Simulation summary

[r2SCAN] amorphous InGaZnO4 (a-InGaZnO4), O atom (bonded to 1 In, 1 Ga and 1 Zn; to 1 In, 1 Ga and 2 Zn without the defect; 3.60 Å from the defect) at an O vacancy holding one H (charge +1; as H on metal; the missing O was bonded to 1 Ga and 2 Zn; nearest metals Zn at 1.9 Å, Zn at 2.1 Å, Ga at 2.1 Å, Zn at 2.8 Å and In at 3.3 Å) (remark: not checked against measurements; a learned potential made the glass; includes a lasting rearrangement of the glass; without the cell's charged background, about 0.2 eV higher per unit of positive charge; with the core hole its sign may differ): ΔE_B(O 1s, initial state) with respect to the pristine-film O average = -0.04 eV, initial-state contribution to the O 1s binding energy shift, referenced to the same atom with no defect present = -0.93 eV